Computed values

Within r2SCAN, monoclinic Al₆Zn₂Ag (C2/c, No. 15) is found to have a mean net atomic charge of Ag from Bader analysis of -1.30 e, a mean net atomic charge of Zn from Bader analysis of -0.75 e and a mean net atomic charge of Al from Bader analysis of 0.47 e.
orthorhombic Pd₂RhTi₂ (Cmcm, No. 63) was studied in r2SCAN, where its mean net atomic charge of Ti from Bader analysis equals 1.53 e, its mean net atomic charge of Rh from Bader analysis equals -1.35 e and its mean net atomic charge of Pd from Bader analysis equals -0.86 e.